Simulation summary

| crystal | symmetry | functional | remark | energy relative to the P2/c ordering [meV per atom] |
|---|---|---|---|---|
| Hf2N2O | P2, No. 3 | MS2 | doubtful: it includes the strain energy of another functional's geometry | 2.483 |